First-principles data

compound & symmetry & case & method & remark & result \\
\hline
(11-20) SnGe$_{2}$ surface & #156 & H-passivated thin film, t = 6.3 Å & DFT-PBEsol & - & VBM depth below vacuum 4.59 eV \\
Na3AgLi4S4 & P-43m & - & DFT-PBE & - & bulk modulus 38 GPa \\
calcium molybdenum oxide (CaMoO$_{4}$) & #88 & (001) face, slab thickness = 5.5 Å & DFT-PBE & doubtful: it includes the strain energy of another functional's geometry & surface formation energy 0.37 J/m2 \\
In2AlGaO6 & R3 & - & DFT-PBEsol & - & cell parameter a 5.209 angstrom; lattice parameter c 13.59 angstrom; ρ$_{calc}$ 6.587 g/cm^3; average nearest-neighbor distance 1.958 angstrom; mean nearest-neighbour (NN) distance of indium for a coordination number of 6 2.189 angstrom \\
(110) ordered Sn$_{0.25}$Si$_{0.25}$Ge$_{0.5}$ surface & #122 & H-passivated thin film, t = 8.4 Å & DFT-PBE & - & surface energy referenced to the bulk and molecular H$_{2}$ 0.338 J/m2 \\
TiWSi$_{2}$ & #44 & - & MACE-MPA-0 (machine-learned potential) & - & wavenumber of the lowest-lying optical phonon at the Brillouin zone centre (negative if imaginary) -129.9 cm⁻¹ \\
Ta$_{2}$LiNaO$_{6}$ & #146 & - & PW91 & doubtful & electron band mass 0.86 m_0 \\
SnHfO$_{4}$ & #65 & neutral O vacancy defect (next to 2 Hf and 1 Sn), calculated in a cell of 24 atoms & PBE0@PBE & - & calculated largest gap near E$_{F}$ 3.992 eV; calculated HOMO-LUMO gap 3.992 eV \\
InGaSb2 & P3m1 & (11-20) surface, 4.4 Å film & DFT-PBE & - & VBM depth below vacuum 5.01 eV \\
(010) CoMo$_{2}$S$_{4}$ surface & #12 & slab thickness = 8.0 Å & PET-OMat-S (machine-learned potential) & - & surface formation energy 0.83 J/m2 \\
copper dibromide (CuBr$_{2}$) & #12 & sheet, N = 2 layers & PBEsol+D3(BJ) & - & E$_{vac}$ − E$_{F}$ 5.77 eV \\
ordered InP$_{0.5}$Sb$_{0.5}$ & #166 & - & MACE-MPA-0 (machine-learned potential) & - & G$_{Hill}$ 21.92 GPa; aggregate Young's modulus Y (VRH) 58.02 GPa; elastic stiffness coefficient c$_{11}$ 86.11 GPa; elastic stiffness coefficient c$_{12}$ 41.40 GPa; elastic stiffness coefficient c$_{13}$ 42.72 GPa; elastic stiffness coefficient c$_{33}$ 69.80 GPa \\
(001) huebnerite manganese tungsten oxide surface & - & slab thickness = 10.0 Å & SCAN & - & VBM depth below vacuum 5.75 eV \\
Al$_{5}$NbTi$_{2}$ & #25 & neutral Nb-on-Al antisite defect (site 2 of 5), biaxial ε$_{∥}$ = -3% on (100) ≡ {100}_tet, 32 atoms/cell & DFT-PBE & - & mean outward relaxation of the nearest neighbours around the defect -0.003 angstrom; largest displacement magnitude among host-lattice atoms 0.075 angstrom \\
AlCuCoTi & #99 & - & DFT-PBEsol & - & cell parameter a 2.806 angstrom; lattice parameter c 6.429 angstrom; ρ$_{calc}$ 6.474 g/cm^3; average nearest-neighbor distance 2.495 angstrom; shortest interatomic distance d$_{min}$ 2.471 angstrom \\
SnGeBi$_{4}$Te$_{8}$ & #12 & sheet, N = 2 layers & vdW-DF-C09 & - & electron affinity χ 4.49 eV \\
iridium monosilicide (IrSi) & #198 & Fe on the Ir site, substituted fraction x = 1/16 & DFT-PBEsol & doubtful & substitutional energy 0.52 eV \\
AlIn$_{2}$Sc$_{3}$N$_{6}$ & #12 & - & revPBE & doubtful: it includes the strain energy of another functional's geometry & E$_{f}$ -1.01 eV per atom \\
SbGaSe$_{2}$Te & #12 & - & vdW-DF-C09 & doubtful: the cells may differ in a second way, such as a distortion that only some of them made, so their differences needn't come from the stated change & calculated band-gap energy 0.00 eV \\
hafnium dioxide (HfO$_{2}$) & #18 & (010) face, slab thickness = 7.7 Å & DFT-PBEsol & - & VBM depth below vacuum 3.79 eV \\
AuLi$_{3}$H$_{4}$O$_{4}$ & #8 & - & DFT (LDA) & - & calculated lowest direct bandgap 2.810 eV \\
ordered Si$_{0.5}$Ge$_{0.5}$ & #1 & - & DFT-PBE & - & cell parameter a 3.975 angstrom; b 7.940 angstrom; lattice parameter c 8.857 angstrom \\
(010) ordered Mg$_{0.25}$Zn$_{0.75}$O surface & #38 & slab thickness = 11.9 Å & HSE06@PBE & - & VBM depth below vacuum 6.31 eV \\
(100) RuWO$_{4}$ surface & #65 & slab thickness = 10.1 Å & DFT-PBEsol & - & E$_{vac}$ − E$_{F}$ 5.61 eV \\
MgZnO2 & R3m & (11-20) surface, 9.8 Å film & DFT-PBEsol & doubtful: it includes the strain energy of another functional's geometry & surface formation energy 1.39 J/m2 \\
mixed-valence perovskite AuCsCl$_{3}$ & - & neutral Cu interstitial, 30-atom host supercell, chemical potentials taken from the elemental phases & DFT-PBEsol & - & E$_{form}$ 0.74 eV \\
GaInO$_{3}$ & #155 & - & DFT-PBE & - & cell parameter a 5.338 angstrom; lattice parameter c 14.11 angstrom; ρ$_{calc}$ 6.656 g/cm^3; average nearest-neighbor distance 2.054 angstrom; mean nearest-neighbour (NN) distance of gallium for a coordination number of 6 2.052 angstrom \\
carborundum (SiC) & #12 & N on the C site, substituted fraction x = 1/14 & PBE+D3(BJ) & doubtful & net spin magnetization integrated over the cell 0.404 μB; maximum site-projected spin moment 0.054 μB \\
palladium (Pd) & - & (111) film, ca. 11 Å thick, outermost palladium exchanged for cobalt & DFT (LDA) & - & magnetization M 0.98 Bohr magnetons per atom \\
Sn$_{4}$S$_{6}$TeSe & #160 & - & B3LYP & - & calculated band-gap energy 1.22 eV \\
HfMoCN & P3m1 & Zr substituting for Hf, 1 in 9 & DFT-PBEsol & - & substitutional energy 0.03 eV \\
VTa$_{3}$O$_{10}$ & #6 & Cl on the O site (site 3 of 10), 5% Cl-doped & DFT-PBE & - & net spin magnetization integrated over the cell 1 μB \\